## La2 Ru3 Sn1 (R-3m, no. 166)
DFT (PBEsol) results
net moment: 0.00 μB/atom

## Au1 Bi1 Li1 (F-43m, no. 216)
PBEsol with the coupling to phonons results
Sommerfeld coefficient γ: 3.70 mJ/(mol K²)